ScHf3Zr2 in P-62m
functional: HSE06 hybrid DFT
remark: without LO-TO splitting
top zone-centre optical mode: 227 cm^-1

tetragonal Sc2NiPd in P4/mmm
functional: r2SCAN meta-GGA
remark: doubtful: differences from other cells or methods may come from unequal k-meshes, smearings or other settings; without LO-TO splitting
top zone-centre optical mode: 271 cm^-1